DFT results

We ran DFT (r2SCAN) on a F-on-O substitution in o-hafnium oxide (space group No. 29) (3-coordinate O site, mean O–Hf bond length 2.10 Å, spin-only moments 1 μB (charge 0) and 0 μB (charge -1), charge 0 in a higher-lying local minimum) (remark: one charge is never the lowest (negative U); this method missed its lab check) and found that its transition level above valence band (0/-1) is 4.58 eV and its transition level below conduction band (0/-1) is 0.35 eV.
We ran PBEsol on rescaled RPBE geometries on a H interstitial in cobalt (Co) (space group No. 194) (ferromagnetic, p(H2) = 1 bar, assuming no compound formation) (remark: beyond the dilute limit, so only a formal value) and found that its log10 of the solubility in H atoms per host atom (100 °C) is -1.4.
When Ni(CH3CH(CH3)NCHCHNC(CH3)CH3)(iPr-dad) adsorbed on Al/Ni-terminated NiAl(110) (iPr-dad: 1,4-diisopropyl-1,4-diazabutadiene) is calculated with r2SCAN+rVV10//rev-vdW-DF2 (remark: the same calculation in rev-vdW-DF2 missed its lab check), the formation energy (against Ni(s), CH4(g), NH3(g) and H2(g)) is 15.61 eV.
We ran r2SCAN+rVV10 on COS adsorbed on bare Mo(110) (coverage 0.89 per nm², intact) (remark: this method missed its lab check; partly dissociated, with a bond stretched by over 18%; at best metastable, as a reacted form is lower in r2SCAN+rVV10) and found that its adsorption energy (negative if bound) is -3.07 eV.
We ran PBEsol at r2SCAN's lattice on a P-on-Si substitution neighboring a S-on-O substitution in α-quartz silica (charge +1, C1 symmetry, atom: the defect's P, with 3 O and 1 S as neighbours) and found that its single-atom (Einstein) wavenumber (stiffest axis, with all other atoms held) is 730 cm-1.
We ran hybrid DFT (HSE06) on interstitial H near the interfaces of SiO2 on 4H-SiC(0001) and (000-1) (1.5 Å into the amorphous SiO2 from interface 2, the C face, (000-1), of 4H-SiC against SiO2, bonded to 2 O at charge +1, bonded to 1 O at charge -1) (remark: one site in one model; shallow levels aren't counted; includes a wider rearrangement of the stack; the H stays a proton, with its electrons on the stack's own atoms; its depth differs with its charge) and found that its stable charge with the Fermi level at the VBM of 4H-SiC is 1 e and its stable charge with the Fermi level at the CBM of 4H-SiC is -1 e.
When tetragonal (P42/nmc) HfO2 with Ce on 6.25% of the cation sites (stress-free, one quasi-random Hf30Ce2O64 cell) is calculated with DFT (PBEsol) (remark: the same calculation in r2SCAN+rVV10 missed its lab check; functionals disagree widely), the mean static permittivity (at fixed strain) is 76.2, the lowest principal static permittivity (at fixed strain) is 19.7, the middle principal static permittivity (at fixed strain) is 100.6 and the highest principal static permittivity (at fixed strain) is 108.4.
We ran DFT (r2SCAN) on a Pt-on-Zn substitution in indium gallium zinc oxide (ZnInGaO4) (space group No. 160) and found that its distance from the Pt atom to its nearest neighbour, O (charge 0) is 2.04 Å and its displacement of the Pt atom from the lattice site (charge 0) is 0.51 Å.
When an isolated slab with 8 metal-atom layers built from bulk P42/nmc Hf0.5Zr0.5O2 in the (101) orientation (indexing cell 3.6 × 3.6 × 5.2 Å, alternate-plane Hf/Zr order, substitution per face: 4 × (2 F for one O) per 45 Å²) is calculated with r2SCAN+rVV10 (remark: not checked against measurements; the film left that phase as it relaxed, and what it became depends on the search), the mean bond length of O bound to 3 cations (at the face with the lower vacuum level) is 2.06 Å, the mean Bader charge of O bound to 3 cations (at the face with the lower vacuum level) is -1.25 e, the mean bond length of O bound to 4 cations (at the face with the lower vacuum level) is 2.19 Å and the mean Bader charge of O bound to 4 cations (at the face with the lower vacuum level) is -1.33 e.
We ran PBE0-D3(BJ) on r2SCAN+rVV10 geometries on one HCl molecule in organosilicate glass (SiCOH) with CH2 as a quarter of its bridges (modelled as Si32C16O48H32) (remark: not checked against measurements; the glass is a bond-switching model; in some cells the top is approximate, as no saddle converged, or what the saddle joins is unconfirmed, or the barrier is only a lower bound for its path, or a lower path may be missing) and found that its barrier to permeation (highest point of the easiest path through the glass, relative to the free gas, median over 5 cells) is 0.63 eV and its barrier to diffusion (highest point of the easiest path through the glass, relative to the lowest site, median over 5 cells) is 1.10 eV.
When a two-atom system of uncharged Kr and I in free space (state: lowest found, energy reference: free atoms) is calculated with scalar-relativistic CCSD(T) (remark: not checked against measurements), the interaction energy (0.4 Å apart) is 5289.7 eV, the interaction energy (0.45 Å apart) is 3753.5 eV, the interaction energy (0.5 Å apart) is 2757.8 eV, the interaction energy (0.6 Å apart) is 1602.4 eV, the interaction energy (0.7 Å apart) is 970.8 eV and the interaction energy (0.8 Å apart) is 593.2 eV.
We ran DFT (r2SCAN) on an O atom (bonded to 1 In and 2 Ga; 3.98 Å from the defect) at an O vacancy (charge 0; the missing O was bonded to 1 Ga and 3 Zn; nearest metals Zn at 1.5 Å, Zn at 1.6 Å, Zn at 1.6 Å, Ga at 2.7 Å and In at 3.5 Å) in amorphous In-Ga-Zn oxide (In:Ga:Zn = 1:2:1) (remark: not checked against measurements; a learned potential made the glass; with the core hole its sign may differ) and found that its initial-state O 1s binding-energy shift (relative to its element's mean in the defect-free film) is -0.11 eV and its initial-state O 1s binding-energy shift (relative to the same atom without the defect) is 0.09 eV.